DFT results

## orthorhombic La₃Ga₃Al₈ (Immm, orthorhombic), silicon at the gallium position (10-fold site), 1 in 9
DFT (LDA) results
remark: doubtful: it includes the strain energy of another functional's geometry
substitutional energy: 0.42 eV

## V5Cr4Ni (P4/mmm), (110) surface, 4.1 Å film
hybrid DFT (HSE06) results
vacuum work function: 4.64 eV

## Ag2HgGeTe4 (I-4), Co substituting for Ag (site 1 of 2), 1 in 8
r2SCAN+rVV10 results
remark: doubtful: the moment doesn't fit the electron count, so bands are partly filled on this k-mesh
total spin magnetic moment of the cell: 2.359 Bohr magnetons
largest local magnetic moment (spin contribution): 2.094 Bohr magnetons

## cubic LaCrF₆ (Fm3̄m, cubic)
PET-OMat-S (machine-learned potential) results
remark: without LO-TO splitting
highest Γ-point phonon frequency: 586 1/cm

## orthorhombic Mg₂CdS₂Se (Cmc2₁, orthorhombic), (1 0 0) surface plane, 12.3 Å film
HISS results
theoretical minimum direct band gap: 4.017 eV

## monoclinic Rb₂OsF₂Br₄ (C2/m, monoclinic), sulfur at the fluorine position, 1 in 8
hybrid DFT (HSE06) results
theoretical widest band gap in the vicinity of the Fermi level: 1.339 eV
theoretical energy gap between occupied and unoccupied states: 1.339 eV
total spin magnetic moment of the cell: 7 Bohr magnetons
largest local magnetic moment (spin contribution): 1.179 Bohr magnetons

## trigonal Co₂In₃ (P3̄m1, trigonal), (0001) surface plane, 10.5 Å film
PBEsol+DMFT results
largest lasting magnetic moment of any d shell in the paramagnetic regime: 0.513 Bohr magnetons
largest equal-time local magnetic moment of any d shell: 1.464 Bohr magnetons
effective mass enhancement: 1.712

## rhombohedral Lu₆RuO₁₂ (R3̄, rhombohedral)
hybrid DFT (HSE06) results
remark: doubtful: the run may have ended in a false, metastable or unconverged electronic or spin state
average DOS within approximately ±0.4 eV of the Fermi level: 0.309 states/eV per atom
spin polarization ratio near the Fermi energy: 61.50 %

## tetragonal Ba₂Pt₃AuGa₄ (P4̄m2, tetragonal), palladium at the platinum position (4-fold site), 1 in 12
DFT (r2SCAN) results
substitutional energy: 0.21 eV

## tetragonal MgTiTa (P4/nmm, tetragonal), (1 1 0) surface plane, 4.6 Å film
DFT (r2SCAN) results
average nearest-neighbor distance: 2.706 Å
separation of the film's two opposite outermost atomic planes: 2.288 Å
shortest nearest-neighbor distance: 2.611 Å

## tetragonal IrPb₄ (P4/nbm, tetragonal)
DFT (LDA) results
theoretical band gap: 0.00 eV

## Ag, iridium at a substitutional site, 1 in 27
hybrid DFT (HSE06) results
remark: doubtful
average DOS within approximately ±0.4 eV of the Fermi level: 0.215 states/eV per atom

## tetragonal TaCuZn₂ (P4/mmm, tetragonal), (1 1 0) surface plane, 7.9 Å film
MACE-MPA-0 (machine-learned potential) results
specific surface energy: 1.55 J/m^2

## orthorhombic MnGaAlO₄ (Cmcm, orthorhombic), neutral aluminum vacancy, 28-atom cell
DFT (r2SCAN) results
remark: not the ground state
mean radial displacement of the defect's first coordination shell (positive outward): 0.378 Å
maximum host-atom displacement: 0.423 Å

## tetragonal La₂Pd₂Sn (P4/mbm, tetragonal), (1 0 0) surface plane, 7.8 Å film
TM results
theoretical band gap: 0.00 eV

## rhombohedral BiAlO3 (R3c), Se substituting for Al, 1 in 8
DFT (LDA) results
theoretical widest band gap in the vicinity of the Fermi level: 2.239 eV
theoretical energy gap between occupied and unoccupied states: 0.000 eV

## orthorhombic Mg₈AuAl₂ (Immm, orthorhombic), (0 0 1) surface plane, 21.4 Å film
r2SCAN+rVV10 results
remark: doubtful: it includes the strain energy of another functional's geometry
specific surface energy: 0.87 J/m^2

## rhombohedral RuCo₂Ni (R3m, rhombohedral), (112̄0) surface plane, 3.8 Å film
hybrid DFT (HSE06) results
remark: doubtful: it includes the strain energy of another functional's geometry
specific surface energy: 2.03 J/m^2

## UCu2As2 (P-3m1), Au substituting for Cu, 1 in 12
PBEsol+D3(BJ) results
remark: doubtful: it includes the strain energy of another functional's geometry
substitutional energy: 0.33 eV

## tetragonal SnO₂ (I4₁/amd, tetragonal)
hybrid DFT (HSE06) results
conduction-band effective mass: 0.30 m_0
lab value: SnO2 (P42/mnm): electron mass 0.3 m_e (density-of-states)

## IrPdGe2 (Pmn21)
DFT (r2SCAN) results
unit-cell parameter a: 3.638 Å
b: 5.565 Å
c-axis length: 6.235 Å
density: 11.68 g/cc
average nearest-neighbor distance: 2.463 Å
shortest nearest-neighbor distance: 2.437 Å

## tetragonal Pd₈Cu (I4/mmm, tetragonal), (1 1 0) surface plane, 5.8 Å film
DFT (r2SCAN) results
theoretical band gap: 0.00 eV

## orthorhombic Ba₄Ga₃Ge (Pmm2, orthorhombic), neutral barium vacancy (next to 8 Ba, 5 Ga and 2 Ge), 32-atom cell, from the pure elements
vdW-DF3-opt2 results
remark: doubtful: it includes the strain energy of another functional's geometry
E_form: 2.01 eV

## trigonal MgYAu₂Zn₂ (P3̄m1, trigonal), (112̄0) surface plane, 6.7 Å film
HSEsol results
remark: doubtful: it includes the strain energy of another functional's geometry
specific surface energy: 1.33 J/m^2

## orthorhombic LiH₂AsOF₆ (Imma, orthorhombic), neutral hydrogen vacancy, 44-atom cell, from the pure elements
OFR2 results
remark: doubtful: it includes the strain energy of another functional's geometry
E_form: 3.10 eV

## La2Au4Ga3Si (P-4m2), neutral Si-on-Ga antisite (4-fold site), 30-atom cell
DFT (r2SCAN) results
average DOS within approximately ±0.4 eV of the Fermi level: 0.457 states/eV per atom

## monoclinic In₃Ga₂Al₃As₈ (Cm, monoclinic), boron at the aluminum position (site 1 of 3), 1 in 9
DFT-PBEsol results
substitutional energy: 1.73 eV

## cubic MnRh₂Ga (Fm3̄m, cubic), (1 1 0) surface plane, 4.2 Å film
HISS results
remark: doubtful
average DOS within approximately ±0.2 eV of the Fermi level: 0.270 states/eV per atom

## tetragonal Nb₂Ni₉Cu (P4/mmm, tetragonal), gold at the copper position, 1 in 4
PET-OMat-S (machine-learned potential) results
substitutional energy: 0.29 eV

## orthorhombic Ga₂Al₂PSb₂As (Pmm2, orthorhombic)
DFT (r2SCAN) results
density: 4.471 g/cc
average nearest-neighbor distance: 2.485 Å
unit-cell parameter a: 4.146 Å
b: 8.292 Å
c-axis length: 5.864 Å
mean As–neighbor distance (4 nearest neighbors): 2.502 Å

## rhombohedral Fe₂Co₃ (R3̄m, rhombohedral), (101̄1) surface plane, 4.2 Å film
DFT-PBEsol results
remark: not the ground state
net magnetization: 2.11 Bohr magnetons per atom

## MgZn3S4 (Cm), (010) surface, 9.6 Å film
hybrid DFT (HSE06) results
specific surface energy: 0.45 J/m^2